Computed values

Formula  Symmetry  Theory  Wavelength (dip in reflectance) [nm]  Reflectance (dip in reflectance) [%]
Ni2PdGe4 (nickel palladium germanide)  R-3m  r²SCAN  570  52
ordered Ta0.5Nb0.5C  R-3m  r²SCAN  430  30
Ti2IrPtCu2In2  P-4m2  r²SCAN  480  41
Sc3RuRh2Ga3  P-62m  r²SCAN  670  43
Ca2Ru2Ge2C  C2/m  r²SCAN  600  42
Sr2PdGa10 intermetallic  I4/mmm  r²SCAN  740  54
Y2Os2Ge2B  C2/m  r²SCAN  620  39
δ-Ti3Hg  Pm-3m  r²SCAN  460  42
Sc2Ag2Zn15 intermetallic  R-3m  r²SCAN  570  53
Ca3Ni2Ge7 (calcium nickel germanide)  Cmmm  r²SCAN  460  48
Ba3Ca2Au4 intermetallic  C2/m  r²SCAN  420  17
Y2Cu7Al3 intermetallic  P2/m  r²SCAN  470  37
YPd4Ag intermetallic  F-43m  r²SCAN  540  56
ScMgNi2 intermetallic  Fm-3m  r²SCAN  530  37
YScCu3 intermetallic  Cmcm  r²SCAN  460  38
SrLa2Zn intermetallic  P4/mmm  r²SCAN  540  55
Ba3Ni2Ga9 intermetallic  Immm  r²SCAN  400  48
HfRh2P2 (hafnium rhodium phosphide)  P-3m1  r²SCAN  570  43
Ti4AlGeC2  P-6m2  r²SCAN  410  43
Y2ScTe3 (yttrium scandium telluride)  Immm  r²SCAN+rVV10  510  10
SrLaIn intermetallic  P3m1  r²SCAN  390  41
CaNiP2 (calcium nickel phosphide)  I-4m2  r²SCAN  550  28
EuBN2  R-3c  r²SCAN  450  9
Ni5CuAl6 intermetallic  Cmmm  r²SCAN  650  29
ErAgGe (erbium silver germanide)  P-62m  r²SCAN  450  46
ScIrCuSn intermetallic  F-43m  r²SCAN  390  38
Ba2PdCmO6  Fm-3m  r²SCAN  580  11
Ta2MnFeIr2Zn2  P-4m2  r²SCAN  510  47
RhZn2In intermetallic  I4/mmm  r²SCAN  620  47
CaInAs (calcium indium arsenide)  P4/nmm  r²SCAN+rVV10  400  31
LaCuAl6 intermetallic  P4/mmm  r²SCAN  650  57
YAgAs2 (yttrium silver arsenide)  Pnma  r²SCAN  400  43